Calculated properties

## Ga6Al2N3As5 in P1, neutral Ga vacancy (site 4 of 6), 32-atom cell, from the pure elements
mBEEF results
remark: doubtful: it includes the strain energy of another functional's geometry
E_f: 2.1 eV

## ordered BaS0.25Se0.75 in R-3m, No. 166, neutral selenium vacancy (site 2 of 2), 32-atom cell, chemical potentials of the pure elements
HSE06 results
remark: doubtful: it includes the strain energy of another functional's geometry
E_f: 5.0 eV

## IrRh8 in I4/mmm, neutral Ir-on-Rh antisite (next to 2 Ir and 10 Rh), 27-atom cell, Ir-rich
PBEsol results
E_f: -0.1 eV

## Ba2PoMnO6 in Fm-3m, No. 225, neutral manganese-on-polonium antisite defect, 40-atom cell, chemical potentials of the pure elements
r2SCAN results
remark: not the ground state
E_f: -1.5 eV

## Ag2CuAl2 in R3m, No. 160, neutral silver-on-copper antisite defect, 35-atom cell, chemical potentials of the pure elements
r2SCAN+SOC results
remark: doubtful: it includes the strain energy of another functional's geometry
E_f: 0.1 eV

## In2GaP2As in I-4m2, No. 119, neutral indium vacancy, 30-atom cell, chemical potentials of the pure elements
r2SCAN+D3(BJ) results
E_f: 3.9 eV

## Pd4Au3Al in I4/mmm, No. 139, neutral gold-on-aluminum antisite defect, 32-atom cell, chemical potentials of the pure elements
PET-OMAD-S (machine-learned potential) results
E_f: 2.3 eV

## Ti2ZnSn in P4/mmm, neutral Sn vacancy, 32-atom cell, from the pure elements
PET-MAD-S 1.6 (machine-learned potential) results
E_f: 3.0 eV

## Pt4Cu3Sn in I4/mmm, No. 139, neutral copper vacancy (next to 4 Cu and 8 Pt), 32-atom cell, chemical potentials of the pure elements
optB88-vdW results
remark: doubtful: it includes the strain energy of another functional's geometry
E_f: 1.2 eV

## Y4GaTeSe2 in P2/m, No. 10, neutral gallium-on-tellurium antisite defect, 32-atom cell, chemical potentials of the pure elements
HSE06 results
remark: doubtful: it includes the strain energy of another functional's geometry
E_f: 2.0 eV

## Zr6RuSn2 in P-62m, No. 189, neutral tin vacancy, 27-atom cell, chemical potentials of the pure elements
r2SCAN results
E_f: 3.6 eV

## ordered Cd0.5Zn0.5O in Cm, No. 8, neutral zinc vacancy (site 3 of 4), 32-atom cell, chemical potentials of the pure elements
r2SCAN+D3(BJ)-ATM results
remark: doubtful: it includes the strain energy of another functional's geometry
E_f: 5.8 eV

## In6Ga2P3As5 in P1, neutral P vacancy (next to 2 Ga and 2 In), 32-atom cell, from the pure elements
r2SCAN results
E_f: 3.0 eV

## VSn3S6Se2 in Cm, No. 8, neutral tin vacancy (next to 4 S and 2 Se), 24-atom cell, chemical potentials of the pure elements
HSE06 results
remark: doubtful: it includes the strain energy of another functional's geometry
E_f: 4.0 eV

## WPd12In3 in P4/mmm, neutral Pd vacancy (site 5 of 5), 32-atom cell, from the pure elements
PET-MAD-S 1.6 (machine-learned potential) results
E_f: 1.2 eV

## Zr3Ir2RhAl3 in P31m, No. 157, neutral aluminum vacancy, 27-atom cell, chemical potentials of the pure elements
PET-OMAD-S (machine-learned potential) results
E_f: 2.6 eV

## W2Mo13 in P-1, No. 2, neutral molybdenum vacancy (site 5 of 7), 30-atom cell, Mo-rich growth conditions
r2SCAN results
E_f: 3.3 eV

## ordered MgS0.5Te0.5 in I-42d, No. 122, neutral sulfur self-interstitial, 32-atom cell, chemical potentials of the pure elements
PBEsol results
E_f: 0.6 eV

## ScFeAl in Amm2, No. 38, neutral scandium vacancy (next to 5 Al, 7 Fe and 4 Sc), 36-atom cell, chemical potentials of the pure elements
PBEsol results
E_f: 2.7 eV

## La8Ge5Te in I-4, No. 82, neutral germanium vacancy (site 2 of 2), 28-atom cell, chemical potentials of the pure elements
PBEsol results
E_f: 2.7 eV

## ordered Hg0.5Zn0.5S in Pm, No. 6, neutral sulfur-on-mercury antisite defect (site 1 of 3), 24-atom cell, chemical potentials of the pure elements
PBEsol results
E_f: 1.5 eV

## TiCu4ZnAl2 in P4/mmm, neutral Cu vacancy, 32-atom cell, from the pure elements
HSE06 results
remark: doubtful: it includes the strain energy of another functional's geometry
E_f: 0.8 eV

## Au12AgZn3 in P4/mmm, neutral Zn-on-Au antisite (site 5 of 5), 32-atom cell, from the pure elements
LDA results
remark: doubtful: it includes the strain energy of another functional's geometry
E_f: 0.1 eV

## NiCuAl2 in Cm, neutral Al vacancy (next to 9 Al and 3 Ni), 36-atom cell, from the pure elements
HSE06 results
remark: doubtful: it includes the strain energy of another functional's geometry
E_f: 1.5 eV